Calculated properties

Crystal, Space group, Case, Functional, Result, measured
CaLaMg2, Fm-3m, -, r2SCAN, bulk modulus 31 GPa; shear modulus 18 GPa; Young's modulus 46 GPa, -
ClGe₂Pt₂Rb₃, Cmcm, -, "a learned potential, on a structure that the potential relaxed and DFT didn't", "volume by a learned potential, on a structure that it relaxed and DFT didn't 31.33 Å³ per atom; formation energy by a learned potential, on a structure that it relaxed and DFT didn't -0.746 eV per atom; energy above rivals by a learned potential, on a structure that it relaxed and DFT didn't 63 meV per atom", -
epsilon-titanium monoxide, -, -, r2SCAN+rVV10, share of sunlight that a flat surface absorbs 47 %; plasmonic quality −ε1/ε2 at 633 nm 0.00; reflectance at 633 nm 52 %; contrast of the reflectance between polarisations at 633 nm 0 points, -
AsKRu, P4/nmm, -, r2SCAN+rVV10, volume 28.1 Å³/atom, -
LiF, P63/mmc, -, r2SCAN, density 2.67 g/cm³; energy above competing phases 38 meV/atom; cohesive energy 4.36 eV/atom, "LiF (Fm-3m): cohesive energy = 4.35 eV per atom (single crystal); LiF (NaCl type, Fm-3m): density = 2.64 g/cm³"
Hg3SnF6, P21/c, -, r2SCAN, volume 20.0 Å³/atom, -
GePPd₂Sr₂, P6̄m2, compare: mixture, PBE, band gap in PBE 0.00 eV, -
As₂GeTe₄, R3̄m, -, optB86b-vdW, volume 27.9 Å³/atom, -